{"compound": "beta-trisilicon tetranitride", "system": "Ir at the Si position, total magnetic moment 1 μB for q = 0 and 2 μB for q = -1", "method": "HISS", "remark": "the spin is unsure; such values missed their lab check", "vertical emission energy if radiative (electron capture at charge 0) [eV]": 2.73, "vertical photoionization energy (electron release from charge -1) [eV]": 4.34, "vertical emission energy if radiative (hole capture at charge -1) [eV]": 2.29, "vertical photoionization energy (hole release from charge 0) [eV]": 3.90}
{"compound": "corundum (aluminum(III) oxide)", "system": "Ir in an interstitial position, net magnetization 0 μB (q = +3), 1 μB (q = +2), metastable geometry for q = +3", "method": "DD-r²SCAN", "remark": "the same atoms are lower as another defect; such values missed their lab check", "vertical emission energy if radiative (electron capture at charge +3) [eV]": 2.97, "vertical photoionization energy (electron release from charge +2) [eV]": 7.06, "vertical emission energy if radiative (hole capture at charge +2) [eV]": 3.09, "vertical photoionization energy (hole release from charge +3) [eV]": 7.18}
{"compound": "quartz (silicon(IV) oxide)", "space_group": "#154", "system": "Cr at the Si position, total magnetic moment 1 μB for q = +1 and 2 μB for q = 0", "method": "HISS", "remark": "such values missed their lab check", "vertical emission energy if radiative (electron capture at charge +1) [eV]": 5.96, "vertical photoionization energy (electron release from charge 0) [eV]": 8.43, "vertical emission energy if radiative (hole capture at charge 0) [eV]": 0.55, "vertical photoionization energy (hole release from charge +1) [eV]": 3.02}
{"compound": "diamond-cubic germanium", "space_group": "#227", "system": "H–vacancy complex (H_i–Va_Ge), total magnetic moment 1 μB for q = 0 and 0 μB for q = -1", "method": "DD-r²SCAN", "remark": "the spin is unsure; a lower electronic state was found; such values missed their lab check", "vertical emission energy if radiative (electron capture at charge 0) [eV]": 0.44, "vertical photoionization energy (electron release from charge -1) [eV]": 0.61, "vertical emission energy if radiative (hole capture at charge -1) [eV]": 0.10, "vertical photoionization energy (hole release from charge 0) [eV]": 0.26}
{"compound": "baddeleyite-type hafnium(IV) oxide", "system": "Re at the Hf position, net magnetization 3 μB (q = -2), 2 μB (q = -3), metastable geometry for q = -3", "method": "HSE06 hybrid DFT", "remark": "one charge is never the lowest (negative U); the spin is unsure; the host also self-traps holes; such energies were too low in their lab check", "vertical emission energy if radiative (hole capture at charge -3) [eV]": 4.54}
{"compound": "beta-gallium sesquioxide", "space_group": "#12", "system": "H–vacancy complex (H_i–Va_O), O site with 3 Ga ligands, mean bond length 1.91 Å, net spin moment 1 μB when the charge is +2 and 0 μB when it is +1, metastable geometry at charge +1", "method": "HISS", "remark": "one charge is never the lowest (negative U); the pair isn't bound at some charges; such values missed their lab check", "vertical emission energy if radiative (electron capture at charge +2) [eV]": 1.06, "vertical photoionization energy (electron release from charge +1) [eV]": 3.90}
{"compound": "4H-SiC", "space_group": "P63mc", "system": "Mg on Si's site, on the quasi-cubic site of Si, net spin 3 μB at charge +1 and 2 μB at charge 0", "method": "DD-r²SCAN", "remark": "such values missed their lab check", "vertical emission energy if radiative (electron capture at charge +1) [eV]": 2.69, "vertical photoionization energy (electron release from charge 0) [eV]": 3.37, "vertical emission energy if radiative (hole capture at charge 0) [eV]": 0.13, "vertical photoionization energy (hole release from charge +1) [eV]": 0.81}
{"compound": "Si2N2O", "space_group": "Cmc21", "system": "vacancy of N, net spin 0 μB at charge +3 and 1 μB at charge +2", "method": "HISS", "remark": "the same atoms are lower as another defect; one charge is never the lowest (negative U); such values missed their lab check", "vertical emission energy if radiative (electron capture at charge +3) [eV]": 3.21, "vertical photoionization energy (hole release from charge +3) [eV]": 4.22}
{"compound": "wurtzite GaN", "space_group": "P63mc", "system": "Tc on Ga's site, net spin 1 μB at charge +1 and 0 μB at charge 0", "method": "DD-r²SCAN", "remark": "such values missed their lab check", "vertical emission energy if radiative (electron capture at charge +1) [eV]": 0.56, "vertical photoionization energy (electron release from charge 0) [eV]": 1.58, "vertical emission energy if radiative (hole capture at charge 0) [eV]": 2.11, "vertical photoionization energy (hole release from charge +1) [eV]": 3.13}
{"compound": "wurtzite AlN", "space_group": "P63mc", "system": "Y on Al's site next to a vacancy of Al, net spin 3 μB at charge 0 and 2 μB at charge -1", "method": "r2SCAN meta-GGA", "remark": "the spin is unsure; such energies were too low in their lab check", "vertical emission energy if radiative (electron capture at charge 0) [eV]": 3.25, "vertical photoionization energy (electron release from charge -1) [eV]": 4.19, "vertical emission energy if radiative (hole capture at charge -1) [eV]": 0.71, "vertical photoionization energy (hole release from charge 0) [eV]": 1.66}
{"compound": "c-elemental silicon", "system": "Sc in an interstitial position, total magnetic moment 0 μB for q = +3 and 1 μB for q = +2", "method": "HSE06 hybrid DFT", "remark": "such energies were too low in their lab check", "vertical emission energy if radiative (electron capture at charge +3) [eV]": 0.97, "vertical photoionization energy (electron release from charge +2) [eV]": 1.09, "vertical emission energy if radiative (hole capture at charge +2) [eV]": 0.05, "vertical photoionization energy (hole release from charge +3) [eV]": 0.17}
{"compound": "monoclinic zirconium(IV) oxide", "system": "H in an interstitial position, net magnetization 1 μB (q = 0), 0 μB (q = -1), metastable geometry for q = -1", "method": "HISS", "remark": "one charge is never the lowest (negative U); a lower electronic state was found; the host also self-traps holes; such values missed their lab check", "vertical emission energy if radiative (hole capture at charge -1) [eV]": 5.26}
{"compound": "diamond (carbon)", "system": "substitutional Be dopant, total magnetic moment 2 μB for q = 0 and 1 μB for q = -1", "method": "HISS", "remark": "the spin is unsure; such values missed their lab check", "vertical emission energy if radiative (electron capture at charge 0) [eV]": 4.37, "vertical photoionization energy (electron release from charge -1) [eV]": 5.09, "vertical emission energy if radiative (hole capture at charge -1) [eV]": 0.93, "vertical photoionization energy (hole release from charge 0) [eV]": 1.65}
{"compound": "hafnon (hafnium(IV) silicate)", "system": "vacant Si site, total magnetic moment 3 μB for q = +1 and 2 μB for q = 0", "method": "DD-r²SCAN", "remark": "the same atoms are lower as another defect; the spin is unsure; such values missed their lab check", "vertical emission energy if radiative (electron capture at charge +1) [eV]": 4.57, "vertical photoionization energy (electron release from charge 0) [eV]": 7.79, "vertical emission energy if radiative (hole capture at charge 0) [eV]": 0.80, "vertical photoionization energy (hole release from charge +1) [eV]": 4.02}
{"compound": "InGaZnO4", "space_group": "P2/m", "system": "Mn on Ga's site, with its cations ordered, net spin 3 μB at charge +1 and 4 μB at charge 0", "method": "HISS", "remark": "such values missed their lab check", "vertical emission energy if radiative (electron capture at charge +1) [eV]": 1.37, "vertical photoionization energy (hole release from charge +1) [eV]": 2.67}
{"compound": "ordered Hf0.5Zr0.5O2", "space_group": "#7", "system": "Pt at the Hf position, total magnetic moment 0 μB for q = 0 and 1 μB for q = -1", "method": "DD-r²SCAN", "remark": "the host also self-traps holes; such values missed their lab check", "vertical emission energy if radiative (hole capture at charge -1) [eV]": 1.53, "vertical photoionization energy (hole release from charge 0) [eV]": 5.03}